Simulation summary

zinc-blende indium arsenide in F-43m, point defect B_As, q = -2, no scattering by free electrons or holes by HSE06 (partly with r2SCAN force constants) + T-matrix and Boltzmann transport (remark: the same calculation in r2SCAN missed its lab check on dopants that give free carriers; the defect's scattering is probably a little low) => lattice thermal conductivity at room temperature for a defect concentration of 1 × 10¹⁷ cm⁻³ 27.2 W/mK, κph (T = 300 K, n_def = 1 × 10¹⁸ cm⁻³) 27.1 W/mK, lattice thermal conductivity (LTC) with 1 × 10^19 defects/cm^3 at room temperature 26.2 W/mK, lattice thermal conductivity at room temperature for a defect concentration of 1 × 10²⁰ cm⁻³ 20.7 W/mK, phonon thermal conductivity at room temperature and a defect density of 1 × 10²¹ cm⁻³ 10.7 W/mK
gaseous MoO(Me-amd)2⁺, doublet, cation of: bis(N,N'-dimethylacetamidinato)oxomolybdenum by ωB97X-D3(BJ) => d(Mo–O) 1.638 Å, r(Mo-N) (center to ligand) 2.073 Å, θ_min(N–Mo–N) 63 degrees, maximum bond angle θ(N-Mo-N) 135 degrees, θ_min(N–Mo–O) 112 degrees, largest ∠N–Mo–O 113 degrees
perovskite-phase SrTiO3 with La occupying 1 of the Sr sites and Al occupying 1 of the Ti sites in 4 formula units, lowest-energy configuration found, (001) film under +1% biaxial strain, space group P1, pseudocubic axes with a ≤ b, single domain, constant strain, 0 K by DFT (PBEsol) (remark: the same calculation in r2SCAN+rVV10 missed its lab check; for one orientation of the dopants; the cell is polar, so this may be a frozen ferroelectric's response; omits the quantum motion that keeps real SrTiO3 non-polar) => effective dielectric constant perpendicular to the film plane over a ±1 MV/cm field range 62.9, through-thickness polarization induced by a 1 MV/cm field (polarity with the weaker response) 5.41 μC/cm², energy-storage density W at 1 MV/cm normal to the film in the stiffer sense 2.68 J/cm³
Si(111) with one H on each top Si atom, etch step (*Si)SiBr3 + HF(g) + H2O(g) → *SiH + H2O(g) + SiBr3F(g) (HF breaking the last Si-Si back bond, with H2O as the proton's relay), A = 1.15 nm² per surface cell by r2SCAN+rVV10 (remark: the saddle covers only a later part of the step) => difference in zero-point energy between the transition state and the adsorbed state (TS minus adsorbed) -0.03 eV, ΔZPE of the transition state relative to the separated reactants 0.12 eV
the reaction SiH4* + F* → SiH3* + HF* on Si-terminated MnP-type RhSi(011) (axes b < a < c) by r2SCAN+rVV10//rev-vdW-DF2 (remark: not checked against measurements) => reaction energy with each species adsorbed separately 0.64 eV
interstitial Y in amorphous Ti37Al27C36, geometry-optimized from the largest cavities, site average by RPBE on r2SCAN geometries (remark: the same calculation in r2SCAN missed its lab check; a learned potential made the glass; some hops don't start from their lowest state; single hops understate the barrier to diffusion) => minimum single-hop barrier 1.70 eV, solution energy at the transition state of the lowest-barrier hop (bulk Y reference) 1.62 eV
isolated xenon atom on freestanding graphene with a one-ring, six-atom nanopore whose 6 rim carbons are replaced by oxygen by transition-state theory on RPBE-D3(0) on r2SCAN+rVV10 geometries (remark: not checked against measurements; rough, by a factor of ten or more; no tunnelling) => common logarithm of the passage rate in s⁻¹ through one opening from gas at 1 bar and 25 °C -26.1, common logarithm of the passage rate in s⁻¹ through one opening from gas at 1 bar and 400 °C -8.4
an adlayer of SiH on Rh(211), 1.07 nm² cell by r2SCAN+rVV10//rev-vdW-DF2 (remark: lies above a mixture of thinner and denser layers in rev-vdW-DF2; the slab's lower magnetic state isn't used) => mean reaction energy per adsorbate for forming the adlayer from SiH4(g) and H2(g), at 13.1 nm⁻² -1.79 eV
gas-phase reaction RhCp(CO)2 + NH3 → Rh(NH2)(CO)2 + CpH by transition-state theory on r2SCAN-D4//PBE0-D3(BJ) (remark: not checked against measurements; the saddle lies below the separated products; the barrier from the reactants' complex may be much higher) => lg(k′/s⁻¹) at 200 °C and 100 Pa coreactant partial pressure, pseudo-first-order -10.7, lg(k′/s⁻¹) at 300 °C and 100 Pa coreactant partial pressure, pseudo-first-order -7.7, lg(k′/s⁻¹) at 400 °C and 100 Pa coreactant partial pressure, pseudo-first-order -6.2
N at the (11-22)[1-100] symmetric tilt boundary in hexagonal close-packed Ru, interstitial occupancy, solute areal density of 4.23×10¹⁴ cm⁻² by PBEsol + Landauer transport (remark: the same calculation in r2SCAN missed its lab check on pure metals' clean boundaries; may not be converged) => ΔγGB (specific resistance change from the clean GB) 0.152 fΩ m², area-specific resistance 0.546 fΩ m², average probability of electron reflection 47.7 %, G/A (Landauer) 0.8732 ×10¹⁵ S/m²
HfZrO4 in Pc, Al on Hf's site next to interstitial H, an ordered alloy, in its lowest form at each charge by DD-r2SCAN (remark: not checked against measurements) => defect relaxation volume in charge state -2 at EF = E_VBM 1.5 Å^3, relaxation volume in charge state -2 with the Fermi level at the conduction band minimum -2.9 Å^3, change in formation energy per unit tensile biaxial strain in the (001) plane for charge state -2 with the Fermi level at the valence band maximum 40 meV/%, dE^f/dε under [100] uniaxial tension, charge state -2, EF = EV 15 meV/%
β-silicon nitride, point defect Ge_N, charge -2, spin 1/2, on the N site with 3 Si at a mean 1.74 Å, about Cs symmetry, nucleus: Ge with 3 Si at 2.19 to 2.22 Å, part of the defect, 2.19 Å from the atom with the most spin by HSE06 hybrid DFT (remark: this charge is never the stable one) => e²qQ/h of ⁷³Ge 52.9 MHz, quadrupole asymmetry parameter 0.60, N↑ − N↓ in the atom's Voronoi cell 0.004 electrons, site-projected net spin of s character (PAW sphere) -0.001 electrons, p-projected spin magnetization within the atom's PAW sphere -0.003 electrons, atomic d spin population ρd (PAW sphere) 0.002 electrons
gas-phase reaction Si(CH3)2(N(CH3)2)2 + Si(CH3)(OSiH3)3 → Si(CH3)3(N(CH3)2) + Si(OSiH3)3(N(CH3)2), second reactant: a molecular model of a methyl; surface modeled: a low-k organosilicate by transition-state theory with Eckart tunneling on ωB97M-V//ωB97X-D3(BJ) (remark: not checked against measurements) => log₁₀[k∞(100 °C)/(cm³ molec⁻¹ s⁻¹)] -50.8, log₁₀[k∞(200 °C)/(cm³ molec⁻¹ s⁻¹)] -44.0, log₁₀[k∞(300 °C)/(cm³ molec⁻¹ s⁻¹)] -39.5, log₁₀[k∞(400 °C)/(cm³ molec⁻¹ s⁻¹)] -36.3
GaAs in F-43m, Sb on As's site at the antiphase boundary on (110), after sliding sideways from the ideal structure, charge 0 by r2SCAN (VASP) => ΔV_rel at a site remote from the fault plane 10.9 Å^3
hydroxylated (-111) surface of monoclinic ZrO2, with 4.5 bridging OH groups per nm², bis(ethylcyclopentadienyl)ruthenium adsorbed on a full inhibitor layer of 3-hexyne (bound by hexyne + H* → C6H11*; 3.0 per nm²), less one molecule per cell,, slab cell with a surface area of 1.33 nm² by transition-state theory on ωB97M-V//r2SCAN+rVV10 (remark: not checked against measurements; the reference layer relaxed to a lower form; with estimated vibrations) => Arrhenius E_des for intact molecular desorption at 250 °C 0.86 eV, common logarithm of k_des in s⁻¹ for the molecularly adsorbed species leaving intact at 150 °C 8.0, common logarithm of k_des in s⁻¹ for the molecularly adsorbed species leaving intact at 250 °C 10.0, common logarithm of k_des in s⁻¹ for the molecularly adsorbed species leaving intact at 350 °C 11.3
bare Mo(110), H2 adsorbed on a full inhibitor layer of hexafluoroacetylacetone (enol) (bound by Hhfac → C5HO2F6* + ½ H2; 2.6 per nm²), 1.54 nm² cell, gas at 10 Pa by transition-state theory on r2SCAN+rVV10 (remark: this method missed its lab check on layers' densities and losses) => log10 of the equilibrium fractional coverage by the intact molecule at 250 °C, ignoring reactions -5.9